Computed values

Within r2SCAN, an O atom (bonded to 1 In, 1 Ga and 1 Zn; 3.99 Å from the defect) at an O vacancy with one H 2.1 Å away (charge -1; as H on metal; the missing O was bonded to 2 In, 1 Ga and 1 Zn; the metals nearest to the vacant site are In at 1.3 Å, In at 2.1 Å, Ga at 2.3 Å, Zn at 2.7 Å and Ga at 3.4 Å) in InGaZnO4 (amorphous, quench rate = 3 K/ps) (remark: such values missed their lab check; a learned potential made the glass; metals trap two of the electrons, and in HSE06 such forms are almost never as stable as charge +1) is found to have a ¹⁷O NMR quadrupolar coupling parameter C_Q of 3.64 MHz and an electric-field-gradient (EFG) asymmetry η of 0.67.

Te incorporated on the As sublattice paired with a missing Ga atom in GaAs (gallium arsenide) (charge 0, spin 1, about C3v symmetry, nucleus: Te with 3 Ga at 2.64 Å, part of the defect, 3.68 Å from the atom with the most spin) was studied in HSE06 (remark: the ground state is unsure; probably depends on the cell's size; rough, as it's sensitive to the k-mesh; the isotropic part lacks core polarization; in a test radical the isotropic part was over 25% off the all-electron value), where its tellurium-125 principal hyperfine constant smallest in magnitude equals 39.3 MHz, its ¹²⁵Te hyperfine tensor eigenvalue middle in magnitude equals 39.3 MHz and its largest-magnitude principal value of the ¹²⁵Te hyperfine tensor equals 48.3 MHz.

Within PBEsol, Li and Hf co-doped wurtzite AlN (12.5% and 25% of cation sites, respectively) (stress-free, single Al30Hf12Li6N48 special quasirandom structure, lowest-barrier path found without constraints for polarization reversal in 48 formula units) (remark: not checked against measurements) is found to have a transition-state energy for polarization switching, relative to the initial polar state of 18.5 meV per formula unit.

Within optB88-vdW//rev-vdW-DF2, the reaction CH2CCH(CH2)O* → CH2CH(O)CCH* + H* on Rh(100) (remark: the same calculation in rev-vdW-DF2 missed its lab check) is found to have a transition-state energy relative to the adsorbed reactant of 0.34 eV.

B incorporated on the Si sublattice paired with a Si antisite on the Hf site in hafnon (hafnium silicate) (charge -2, spin 1/2, about Cs symmetry, nucleus: B with 4 O at 1.46 to 1.54 Å, part of the defect, 2.41 Å from the atom with the most spin) was studied in r²SCAN on HSE06 geometries (remark: in a test radical the isotropic part was over 25% off the all-electron value), where its isotropic hyperfine parameter a for ¹¹B equals -0.65 MHz and its b(¹¹B) (A∥ = a + 2b) equals 0.60 MHz.

Within PBEsol, wurtzite ZnO with S on 8.33% of the anion sites (stress-free, Zn48O44S4 cell, uniform polarization reversal through the layered hexagonal structure) (remark: the same calculation in r2SCAN+rVV10 missed its lab check; real films switch at far lower fields) is found to have an intrinsic coercive field from the maximum slope of the switching path, forward of 22.7 MV/cm and an ideal coercive field from the steepest point of the switching energy profile, backward of 22.7 MV/cm.

a single Na adatom on Si(100)-(2×1), with one OH and one H on each dimer, and every OH on the same side of the row was studied in HSE06+D3(BJ)//r²SCAN+rVV10 (remark: the same calculation in r2SCAN+rVV10 missed its lab check on metal adatoms; may depend on the cell and k-mesh), where its adatom adsorption energy, E_ads = E(slab+atom) − E(slab) − E(atom) equals -1.855 eV.

Within PBEsol, In/F co-doped SrZrO3 perovskite (1 In replacing Zr and 1 F replacing O per 8 f.u.) (most favorable arrangement found, cell and ions relaxed, space group P1, pseudo-cubic axes with a ≤ b ≤ c, monodomain fixed-strain response at 0 K) (remark: not checked against measurements; the cell is polar, so this may be a frozen ferroelectric's response) is found to have an εr along c between E = −1 and +1 MV/cm of 35.8, an induced dipole moment per unit volume along c in a 1 MV/cm field of 3.08 μC/cm2 and an energy stored per unit volume in a 1 MV/cm field parallel to c of 1.54 J/cm³.

Cr incorporated on the C sublattice in orthorhombic Si2CN4 (silicon carbodiimide nitride) [Aea2] was studied in HSE06 (remark: this method missed its lab check on levels), where its full width at half maximum of the emission band at 300 K for hole capture at charge -1 equals 0.73 eV.

Within rev-vdW-DF2//r²SCAN+rVV10, the etch step (*N)2(*NH)SiH + HF(g) + NH3(g) → (*N)(*NH)SiHF + *NH + NH3(g) (HF breaking the Si-N back bond (to *N), with NH3 as the proton's relay) on β-Si3N4(0001) surface with 6.0 Si-H and 6.0 NH groups per nm² (in-plane cell area of 1.50 nm²) (remark: not checked against measurements; a better way to the gas may need less) is found to have a desorption energy of the gas-phase product of 0.31 eV.

Within r²SCAN+rVV10 with HSE06 band edges, As incorporated on the Zn sublattice in tetragonal ZnMgSe2 [P-4m2] (ordered alloy, at the chemical-potential limit that minimizes the defect formation energy, μ_As = 0 eV and μ_Zn = -1.43 eV referenced to the elements) (remark: an unsure finite-size correction; not checked against measurements) is found to have a defect formation energy ΔHD,q (q = -3, EF = EV) of 10.74 eV.

Within HSE06, Mg incorporated on the Si sublattice paired with P incorporated on the C sublattice in 4H-silicon carbide [P6_3mc] (on the quasi-cubic site of C and the quasi-cubic site of Si, net spin 2 μB at charge +1 and 1 μB at charge 0) (remark: the spin is unsure) is found to have a trap level Et − Ev (+1/0) of 0.44 eV and a trap depth Ec − Et (+1/0) of 2.70 eV.

The removal of one surface atom as ZrH(g) on H-covered ZrN(100) at a coverage of 2.4 H atoms/nm², starting from the clean surface (cell area 0.84 nm²) was studied in rev-vdW-DF2//r²SCAN+rVV10 (remark: not checked against measurements; an upper bound), where its E_removal (easiest site found, any ligands from the surface) equals 8.86 eV.

Within r²SCAN-D4/SMD//B3LYP-D4, the cleavage of the Ge–O bond by HF in water for the GeF3-OSiH3 cluster model of oxidized SiGe (3 extra explicit H2O, [etchant] = 1 M, associative pathway) (remark: this method missed its lab check; no saddle was found, so a constrained structure stands in for it) is found to have a Gibbs free energy of the first transition state (Ge-F bond formation and 2 H transfers) relative to the separated reactants at 25 °C of 26.3 kJ/mol.

Within HSE06 on r²SCAN geometries, an extra Y atom in silicon-rich hydrogenated amorphous silicon nitride (SiN:H) with 13% H (charge +1, Fermi level at mid-gap, mean over cells' lowest sites) (remark: not checked against measurements; the glass is a bond-switching model) is found to have a solution energy relative to an isolated Y atom of -5.14 eV.

Within r2SCAN, a Ni interstitial in cubic scandium oxide [Ia-3] (remark: a lower state may be missing) is found to have a number of unpaired electrons (q = +4) of 0.0, a number of unpaired electrons (q = +3) of 1, a number of unpaired electrons (q = +2) of 2, a number of unpaired electrons (q = +1) of 1, a number of unpaired electrons (q = 0) of 0.0 and a μ_Ni in the PAW sphere at defect charge state q = +3 of 0.81 μ_B.

Within HSE06-D3(BJ)//r²SCAN+rVV10, the reaction NH3(g) + C2H5* → NH2* + C2H6(g) (exchange with a surface group; the molecule's H atom bonds to the surface group's C atom, and the rest of the molecule stays on the surface) at a surface Al atom on otherwise clean AlN(11-20) (a neighbouring N bears H, 1.07 nm² cell) (remark: its k-points omit Γ, so the gap may be too wide) is found to have an energy of the slab's lowest unoccupied state relative to the vacuum level after reaction and removal of any gas-phase product of -1.81 eV.

the reaction Si2H6* → SiH3SiH2* + H* on Ru(10-15) precovered with 2.4 Me-amd per nm² (1.69 nm² cell, Me-amd: N,N'-dimethylacetamidinate) was studied in r²SCAN+rVV10//rev-vdW-DF2 (remark: the same calculation in rev-vdW-DF2 missed its lab check on clean surfaces' barriers; an adsorbate has partly split; an adsorbed state may be short-lived; it may split as it lands), where its transition-state energy relative to the adsorbed reactant equals 0.08 eV.

Within PBEsol ΔSCF on r²SCAN+rVV10 geometries, a Cl atom (bonded to Ti) of intact adsorbed TiCl4 on bare (101) surface of anatase TiO2 (adsorption density 0.86 nm⁻²) (remark: not checked against measurements) is found to have a Cl 2p3/2 binding energy minus that of Cl bonded to Ti in gaseous TiCl4 of -2.60 eV.

Within HSE06-D3//r²SCAN+rVV10, Zr(NEtMe)4 adsorbed on fluorinated bixbyite In2O3(111), with 3.4 bridging F per nm² (molecularly adsorbed at 0.56 per nm²) (remark: not checked against measurements; a bond of the surface opens) is found to have an adsorbate binding energy Eb (more negative = stronger binding) of -2.92 eV.

Within harmonic transition-state theory on rev-vdW-DF2, the reaction MoCp2Cl2* → Mo(cyclo[CCHCHCHCH])CpCl2* + H* on Mo(110) precovered with 9.1 CO per nm² (A = 1.75 nm²) (remark: this method missed its lab check on clean surfaces' barriers; an adsorbed state may be short-lived; may be too fast, as any rise to the separated fragments isn't counted) is found to have a base-10 logarithm of the forward reaction rate constant in s⁻¹ at 200 °C of 1.9, a base-10 logarithm of the forward reaction rate constant in s⁻¹ at 300 °C of 3.8 and a base-10 logarithm of the forward reaction rate constant in s⁻¹ at 400 °C of 5.1.

A free-standing 0.72 nm thick (0001) film of TaN [P-6m2] (5 atomic layers, both faces Ta-terminated, with 6.7 H atoms/nm² adsorbed in an ordered layer on the top face) was studied in RPBE on rescaled r²SCAN geometries (remark: functionals differ widely on its moments), where its maximum magnetic moment per atomic site equals 0.00 μ_B.

Within r²SCAN+rVV10, the reaction SbH3(g) → SbH2* + H* (dissociative adsorption; SbH2 goes to the Ga atom and H to the P atom) at two bonded surface atoms (bare Ga and bare P) on clean GaP(110) (1.25 nm² cell) (remark: charges from the smooth valence density) is found to have a QTAIM charge on the reacting P atom at the transition state of -0.73 e, a QTAIM charge on the reacting Ga atom at the transition state of 0.75 e, a QTAIM charge on the reacting Sb atom at the transition state of 0.57 e and a QTAIM charge on the reacting H atom at the transition state of -0.05 e.

Within HISS, a H interstitial in cuprite (cuprous oxide) (M_tot = 1 μ_B at q = 0, M_tot = 0 μ_B at q = -1, metastable state at q = -1) (remark: such barriers missed their lab check, and real ones can be far lower) is found to have a classical electron-capture energy barrier from the crossing of the configuration-coordinate curves, initial charge 0 of 0.72 eV and a ΔEb for e⁻ capture (Marcus), initial charge state 0 of 0.51 eV.

a Ge dangling bond (backed by three Ge) near the interface of GeO2 on Ge(001) (1.5 Å into the Ge from interface 2, total charge -1, reaction: Ge-H + H in a bond of the channel → bare Ge + H2) was studied in r²SCAN + transition-state theory with a kT/h prefactor (remark: one path at one site in one model; the bonds that change differ from those named; may include a change elsewhere in the stack; an end point may not be fully relaxed; the products have a lower arrangement; not checked against measurements), where its log10 of the backward rate constant in s⁻¹, including ZPE correction, at 125 °C equals -3.0 and its log10 of the backward rate constant in s⁻¹, including ZPE correction, at 400 °C equals 3.7.

An O atom (bonded to 2 Ga and 2 Zn; 3.72 Å from the defect) at interstitial H (charge +1; as a hydroxyl; nearest metals Ga at 2.4 Å, Ga at 2.4 Å, Ga at 2.4 Å, Ga at 2.5 Å and Ga at 2.9 Å) in amorphous gallium zinc oxide with an atomic Ga:Zn ratio of 5:1 was studied in r2SCAN (remark: such values missed their lab check; a learned potential made the glass), where its ¹⁷O NMR quadrupolar coupling parameter C_Q equals -2.90 MHz and its electric-field-gradient (EFG) asymmetry η equals 0.34.

A missing Y atom in bixbyite yttrium oxide (on Y bonded to 6 O at 2.28 Å on average, magnetization 1 μB per cell at charge -2 and 0 μB per cell at charge -3) was studied in DD-r²SCAN (remark: one charge is never the lowest (negative U); the host also self-traps holes; such values missed their lab check), where its full width at half maximum of the emission band at 0 K for hole capture at charge -3 equals 0.51 eV.

N incorporated on the O sublattice paired with Nb incorporated on the Hf sublattice in m-hafnium oxide (minimum-energy configuration at every charge state) was studied in HSE06 (remark: not checked against measurements), where its Ω_rel at q = 0 equals -2.4 Å^3, its biaxial strain coefficient of the formation energy, (001) plane, tensile strain positive, charge state q = 0 equals 65 meV/% and its strain derivative of the defect formation energy under uniaxial tension along [100], charge state 0 equals 18 meV/%.

Within r2SCAN, Al incorporated on the Zn sublattice paired with Li incorporated on the Zn sublattice in ZnSe (zinc selenide) (charge 0, Cs symmetry, local vibrational mode: the highest of 6, mainly a stretch of Se-Li) is found to have a fraction of the mode's kinetic energy localized on the defect's Li atom of 0.93, a fraction of the mode's kinetic energy on a Se atom 2.47 Å from the defect's Li atom of 0.04 and an angle between ⟨111⟩ and the displacement of the defect Li atom of 18 degrees.

the reaction CH3NH* → CH3N* + H* on Al/Ru-terminated RuAl(110) was studied in rev-vdW-DF2, where its transition-state N–H bond length for the bond being broken equals 1.33 Å, its ν_imag of the transition state (magnitude, slab frozen) equals 1003 1/cm, its net Bader charge of the adsorbate at the transition state equals -0.79 e and its ΔE_ZPE‡ for the forward reaction equals -0.17 eV.

Within DD-RSH-CAM, P incorporated on the Zn sublattice in cubic Zn7MgSe8 [F-43m] (ordered alloy, 24g site, 4 Se neighbours at a mean 2.46 Å) is found to have a d_min(P–Se), q = 0 of 2.41 Å, an off-centre displacement of the P atom at charge 0 of 0.78 Å, a d_min(P–Se), q = -1 of 2.42 Å and an off-centre displacement of the P atom at charge -1 of 0.86 Å.

Y substituted at the Zr position in non-crystalline Ru50Zr50 (mean value over the sites sampled) was studied in r2SCAN (remark: not checked against measurements; a learned potential made the glass; only 1 site gave a value), where its ΔE_sub, reference: bulk Y, bulk Zr equals 0.57 eV.